Simulation summary

When the (010) surface of Y2O3 (Pccn) (12.1 Å film) is calculated with PBE0@PBE, the electron affinity is 1.24 eV. In the lab, Y2O3 (Ia-3) shows an electron affinity of 1.84 eV.

We ran DFT-PBE on a neutral Mg-on-Zn antisite in MgZnSi2N4 (P21) (32-atom cell, from the pure elements) (remark: doubtful: it includes the strain energy of another functional's geometry) and found that its formation energy is -1.38 eV.

When Zn2Al3CrS8 (R-3m) is calculated with DFT-PBE (remark: doubtful), the mean electron effective mass is 0.47 m_e.

When ZrSc7N8 (Fm-3m) is calculated with MACE-MPA-0 (machine-learned potential), the volume is 11.6 Å³/atom.

When InGaS3 (R32) is calculated with PET-MAD-S 1.6+D3(BJ) (machine-learned potential), the volume is 19.9 Å³/atom.

When a neutral In vacancy in InGaZnO4 (R3m) (28-atom cell, from the pure elements) is calculated with DFT-PBEsol, the formation energy is 8.74 eV.

When Ga3AlAs4 (Cm) is calculated with DFT-PBE, the volume is 23.9 Å³/atom.

When Al4AsP3 (P-43m) is calculated with DFT-PBE, the bulk modulus is 79 GPa.

We ran PBE+D4 on In2GaAsP2 (P4mm) and found that its density of states within about 0.4 eV of the Fermi level is 0.377 states/eV per atom.

When the (010) surface of NiFe (Cmmm) (21.5 Å film) is calculated with DFT-PBE, the mean distance to the nearest neighbour is 2.497 Å, the distance between the film's outermost nuclei is 19.66 Å and the shortest distance between two atoms is 2.465 Å.

When the (11-20) surface of Li2TaNbO6 (R-3) (10.4 Å film) is calculated with DFT-PBE (remark: doubtful: the cells may differ in a second way, such as a distortion that only some of them made, so their differences needn't come from the stated change), the electron affinity is 3.59 eV.

When an atomically thin sheet of SnGeS4 is calculated with PBE+D3(BJ), the hole mass (harmonic mean over directions) is 0.455 m_e.

We ran PBE+D3(BJ) on Sb substituting for W in NbWSe2Te2 (P-6m2) (1 in 4) and found that its substitution energy is 2.74 eV.

We ran DFT-PBE on the (11-20) surface of HfZrCN (R3m) (6.5 Å film) (remark: doubtful) and found that its density of states within about 0.2 eV of the Fermi level is 0.495 states/eV per atom.

We ran HSE06@PBE on MgAu2SiS4 (Pmn21) and found that its calculated band gap is 2.58 eV.

When the (010) surface of HgZn5Te6 (Cm) (13.0 Å film) is calculated with PBEsol+D3, the electron affinity is 3.69 eV.

We ran DFT-PBEsol on a thin film exposing the (110) face of FeRh (about 10 Å thick, with Zr for the outermost Fe) and found that its mean distance to the nearest neighbour is 2.569 Å, its height between the outermost atoms is 9.123 Å and its distance from a replaced site to the nearest atom of the rest of the film is 2.610 Å.

We ran AM05 on RuVO4 (Cmmm) and found that its calculated band gap is 0.00 eV.

When H2Zn4AsPO10 (P1) is calculated with DFT-r2SCAN, the mean distance from As to its 4 nearest neighbours is 1.698 Å.

We ran DFT-HSE06 on In2GaAlO6 (P-6m2) and found that its calculated widest gap near the Fermi level is 3.552 eV and its calculated gap between filled and empty levels is 3.552 eV.

We ran DFT-PBE on the (11-20) surface of Rb2PdC2 (P-3m1) (8.0 Å film) and found that its ionization energy is 2.35 eV.

We ran DFT-PBEsol on the (100) surface of Ni2GeSi (P21) (9.2 Å film) and found that its work function is 4.67 eV.

We ran DFT-PBEsol on a neutral vacancy on the oxygen sublattice (V_{O}) (2-fold site) in Au2O3 (Fdd2) (30-atom cell, Au-rich) and found that its formation energy is 0.72 eV.

When the (001) surface of Mg3Zn2O5 (Immm) (7.5 Å film) is calculated with PBEsol+D3(BJ) (remark: doubtful: it includes the strain energy of another functional's geometry), the surface energy is 2.71 J/m2.